Calculated properties

CeKBr$_{3}$ [C2/m] by r2SCAN+U → hole mass (along b) 4.0 m_e, hole mass (at 6° from a) 4.5 m_e, hole mass (at 6° from the normal to the ab plane) 26 m_e
Sr3Co4Ga4 [I-43m] by r2SCAN → nearest neighbours (Co–Ga) 2.44 Å, nearest neighbours (Sr–Ga) 3.13 Å
ordered V$_{2}$Ga$_{0.5}$Al$_{0.5}$ [Cmmm] by r2SCAN → mean Bader charge (V) 0.20 e, mean Bader charge (Ga) -0.83 e, mean Bader charge (Al) 0.01 e
PtCo$_{2}$ [I4/mmm] by r2SCAN → magnetisation 1.31 T, spin polarisation at Fermi level -63 %
C$_{5}$H$_{13}$NO [P2$_{1}$/c] by r2SCAN+rVV10 → mean Bader basin volume (C) 8.2 Å³, mean Bader basin volume (H) 5.6 Å³, mean Bader basin volume (O) 19.0 Å³, mean Bader basin volume (N) 15.1 Å³
SnPtFeO$_{6}$ [P4$_{2}$nm] by r2SCAN+U → mean Bader charge (Fe) 1.98 e, mean Bader charge (Pt) 1.88 e, mean Bader charge (Sn) 2.59 e, mean Bader charge (O) -1.08 e
Al$_{2}$Ga$_{3}$La$_{2}$ [Cmcm] by r2SCAN → formation energy -0.59 eV per atom
Ru$_{2}$Y$_{2}$La [P4/mbm] by r2SCAN → formation energy -0.21 eV per atom
olivine-type LuNaSiO$_{4}$ by r2SCAN → volume 12.6 Å³ per atom
Sn$_{3}$AlSr$_{3}$ [C2/m] by r2SCAN → resistivity times mean free path along worst axis 128 ×10⁻¹⁶ Ω m²
Ir$_{3}$Sc$_{2}$Si$_{4}$ [Cmce] by r2SCAN → unscreened plasma energy of free electrons 3.36 eV, least unscreened plasma energy over polarisations 2.98 eV, lowest plasmon 20.18 eV, sunlight absorbed by an opaque piece 47 %, daylight through a 10 nm film 30 %, width of hyperbolic range 0.00 eV
C6H8FeN10O2S2 [C2/c] by r2SCAN+rVV10 → absorption of a small sphere in water (400 to 700 nm) 5.2 μm²/μm³, absorption of a small sphere in water (700 to 1350 nm) 0.23 μm²/μm³
In$_{4}$Zr$_{3}$Sc [P4/mmm] by r2SCAN → elastic constant (C11) 155 GPa, elastic constant (C12) 54.9 GPa, elastic constant (C13) 68.4 GPa, elastic constant (C33) 141 GPa, elastic constant (C44) 77.2 GPa, elastic constant (C66) 37.1 GPa
Fe$_{2}$OBr$_{2}$ [Fddd] by r2SCAN+U shifted to the HSE06 gap → onset of direct absorption at 1 per μm 3.51 eV, calculated onset above band gap 0.32 eV, onset of direct absorption at 10 per μm 4.05 eV, direct absorption at 589 nm 0.00 per μm, efficiency of an ideal solar cell 0.5 μm thick by direct absorption 1.4 %
La2MgAu4Ga3 [P-4m2] by r2SCAN → quadrupole coupling size (Mg) 0.203 MHz, highest NQR line (Mg) 0.061 MHz
Rb6TeO6 [R-3] by r2SCAN → gap slope with pressure 262 meV/GPa, calculated gap slope with log volume -6.18 eV, calculated least direct gap slope with log volume -6.45 eV, hydrostatic bulk modulus 23.6 GPa